Calculated properties

1. amorphous SiO2 surface with an OH density of 4.1 nm⁻², reaction O-H* + Ru(PhEt)(Et-chd) → O-Ru(PhEt)(Et-chd·H)* (Ru(PhEt)(Et-chd) = (1-ethyl-1,4-cyclohexadiene)(ethylbenzene)ruthenium) at a full inhibitor layer of acetic acid (bound by AcOH + OH* → C2H3O2* + H2O; 3.4 per nm²), at a gas pressure of 10 Pa, in a 1.45 nm² simulation cell: transition-state theory on optB88-vdW//r²SCAN+rVV10 (remark: not checked against measurements; a spectator ligand has slipped on or left its metal; an unconfirmed saddle; one patch of a glass that a learned potential made; the slab has a lower form; with estimated vibrations) decadic logarithm of the rate coefficient in s⁻¹ for reaction out of the adsorbed state at 250 °C -13.4